Computed values

single As vacancy near where HfO2 meets the Ga-terminated (001) face of GaAs, depth 7.6 Å into GaAs from interface 1 (top cation-terminated GaAs(001)/HfO2 interface), bonded to 4 Ga by HSE06 (remark: one site in one model; this method missed its lab check) => isotropic Ga-69 hyperfine coupling constant of the atom with the largest spin density, charge state +2 187.9 MHz